Simulation summary

formula & symmetry & system & method & remark & result \\
\hline
W2ZrS6 & P3m1, no. 156 & - & GFN1-xTB (tight binding) & - & mean density of states in a window of roughly ±0.2 eV centred on EF 0.145 states/eV per atom \\
Mn6RuPtN2 & P4/mmm, no. 123 & +1.5% biaxial strain in the (001) plane & r2SCAN & - & mean density of states in a window of roughly ±0.2 eV centred on EF 0.668 states/eV per atom; degree of spin polarisation around EF 28.97 %; maximum local spin moment 3.403 μB \\
Cu2Zn3O5 & R3m, no. 160 & - & PBEsol+D3(BJ) & - & mean density of states in a window of roughly ±0.2 eV centred on EF 0.575 states/eV per atom; maximum local spin moment 0.000 μB \\
MoPdGe & P4/nmm & - & PBEsol & - & mean density of states in a window of roughly ±0.2 eV centred on EF 0.606 states/eV per atom \\
TaWMoP3 & Amm2 & - & PBEsol & - & mean density of states in a window of roughly ±0.2 eV centred on EF 0.423 states/eV per atom \\
CaSrAl7Ge & P4mm, no. 99 & - & rSCAN & doubtful & mean density of states in a window of roughly ±0.2 eV centred on EF 0.301 states/eV per atom \\
delta′-Ti2N & - & - & PBEsol & - & mean density of states in a window of roughly ±0.2 eV centred on EF 0.416 states/eV per atom \\
IrMo2Al & P4/mmm, no. 123 & - & PW91 & - & mean density of states in a window of roughly ±0.2 eV centred on EF 0.688 states/eV per atom; Fermi velocity averaged over the Fermi surface 2.782 10⁵ m/s \\